Calculated properties

| Crystal | Symmetry | Case | Method | Result |
|---|---|---|---|---|
| Mg26SiTe27 | R3m | Na on Mg's site | the study of a defect (r2SCAN, against HSE06's band edges) | dopant formation energy ΔEf at EF = E_VBM + Eg/2 0.01 eV |
| trigonal CaP₂O₆N₂H₆ | P3̄ | - | r2SCAN+rVV10 | crystal density 2.39 g/cm^3; signed distance to the hull of all other phases (positive above) 2 meV per atom; cohesion energy 4.63 eV atom⁻¹ |